According to r²SCAN ΔSCF on r²SCAN+rVV10 geometries, a Co atom (in C6H5CoO; bonded to 6 C, and to 3 W of the surface) of the adsorbed product of the step CoCp(CO)2 → Co(C5H5)(CO)* + CO* on bare W(110) surface (coverage 0.88 × 10¹⁴ cm⁻²) (remark: its lab check passed, but had no case like this; its calibration, in a metal, may not carry over; the product may have lower forms; less sure for a transition metal in a compound) has a binding energy of the Co 2p3/2 photoemission line (zero at the Fermi level, calibrated using one measured line) of 778.99 eV. At the harmonic transition-state theory on RPBE//rev-vdW-DF2 level, the reaction CN* → C* + N* on Al-terminated θ-CuAl2(001) (remark: the surface itself rearranges) shows a log10 of the rate constant of the forward reaction in s⁻¹ at 200 °C of -5.2, a log10 of the rate constant of the forward reaction in s⁻¹ at 300 °C of -2.2, a log10 of the rate constant of the forward reaction in s⁻¹ at 400 °C of 0.0 and a log10 of the reverse rate constant in s⁻¹ at 300 °C, per site at unit coverages of -8.5. At the r²SCAN + defect scattering theory level, Al2La (Fd-3m) (remark: not checked against measurements; this defect holds the excess only above a site fraction of about 4e-08 at 400 °C) shows a Δρ0 per at.% excess La, La_Al antisite-compensated, dilute limit of 58.2 uOhm cm. According to r²SCAN+rVV10, the reaction O-H* + SiH2(NEt2)2 → O-SiH(NEt2)2* + H2 (SiH2(NEt2)2 = bis(diethylamino)silane) on methylated amorphous SiO2 (a model of SiOCH), with 2.8 Si-CH3 and 1.4 OH per nm² (1.45 nm² cell) (remark: one patch of a glass that a learned potential made; the slab may have a lower form) has a partial charge of the reacting O atom at the transition state from Bader analysis of -1.54 e and a partial charge of the reacting Si atom at the transition state from Bader analysis of 3.07 e. According to r²SCAN+rVV10, polar orthorhombic HfO2 doped with 6.25% La (cation-site basis) with both compensating (1.56%) and uncompensated (3.12%) vacancies on the O sites (fully relaxed, one Hf30La2O61 special quasirandom structure (SQS), single-domain, x_1 along the long axis and x_3 along P, with P referenced to fluorite) (remark: not checked against measurements) has a d33 piezoelectric coefficient of -3.0 pm/V, a d31 piezoelectric coefficient of -2.2 pm/V, a d32 piezoelectric coefficient of -2.1 pm/V, a d15 piezoelectric coefficient of -2.4 pm/V, a d24 piezoelectric coefficient of 6.5 pm/V and an effective piezoelectric coefficient d33,f of a clamped film along c of -4.44 pm/V. According to scalar-relativistic PBE0, an isolated neutral Pd–Tl atom pair (collision treated classically, repulsive wall only, lowest state found, as a function of relative translational energy) (remark: not checked against measurements) has a cross section for momentum transfer at an energy of 100 eV of 5.72 Å², a cross section for momentum transfer at an energy of 300 eV of 3.74 Å², a cross section for momentum transfer at an energy of 1000 eV of 2.15 Å² and a cross section for momentum transfer at an energy of 3000 eV of 1.21 Å². At the transition-state theory on PBE0-D3(BJ) level, the gas-phase reaction SiF3(NHEt) → SiF3(NH2) + C2H4 (remark: not checked against measurements) shows a log10 of the HPL rate constant k∞ in s⁻¹ at 200 °C of -20.5, a log10 of the HPL rate constant k∞ in s⁻¹ at 300 °C of -14.5 and a log10 of the HPL rate constant k∞ in s⁻¹ at 400 °C of -10.3. At the a collision-limit estimate on ωB97M-V//PBE0-D3(BJ) level, the gas-phase reaction ScCp2(tBu) → ScCp2 + tBu (remark: not checked against measurements) shows a maximum possible log10 k∞ at 200 °C, k∞ in s⁻¹ of -0.8, a maximum possible log10 k∞ at 300 °C, k∞ in s⁻¹ of 3.0 and a maximum possible log10 k∞ at 400 °C, k∞ in s⁻¹ of 5.6.